First-principles data

bare monoclinic ZrO2(-111), surface Zr atom (bonded to 6 O, and to I of the adsorbate; 1.4 Å below the adsorbate-free surface's top heavy atom; one of 4 alike) beside intact adsorbed HfI4, coverage 0.75 per nm² | HSE06 ΔSCF on r²SCAN+rVV10 geometries (remark: its lab check passed, but had no case like this; its calibration, in a metal, may not carry over; less sure for a transition metal in a compound) | Zr 3d5/2 binding energy (referenced to the vacuum level of the adsorbate-free surface, calibrated to one measured line) 186.57 eV